Computed values

With LAK on r²SCAN geometries, we obtain for a Zn atom (bonded to 5 O; to 4 O without the defect; 3.92 Å from the defect) at an O vacancy with one H 2.4 Å away (charge -1; as H on metal; the missing O was bonded to 1 In and 3 Zn; the metals nearest to the vacant site are In at 1.7 Å, Zn at 1.8 Å, Zn at 2.0 Å, Zn at 2.3 Å and In at 3.3 Å) in a-In-Zn-O (cation ratio In:Zn = 1:3) (remark: such values missed their lab check; a learned potential made the glass; it may ionize in a larger cell; metals trap two of the electrons, and in HSE06 such forms are almost never as stable as charge +1) a ⁶⁷Zn C_Q of -21.6 MHz.
With LC-ωPBE-D3(BJ)/SMD//B3LYP-D4, we obtain for the aqueous-phase scission of the Si-O linkage by H₃PO₄ in the Si(CH₃)(OH)₂-OSiH₃ cluster representing a low-κ SiCOH dielectric (1 further explicit water, etchant at 1 mol/L, associative path) (remark: this method missed its lab check; the change with temperature is unreliable) a log10 of the pseudo-first-order Eyring rate constant per bond in s⁻¹ at 80 °C and 1 mol/L etchant of -2.2 and a log10 of the pseudo-first-order Eyring rate constant per bond in s⁻¹ at 160 °C and 1 mol/L etchant of -1.1.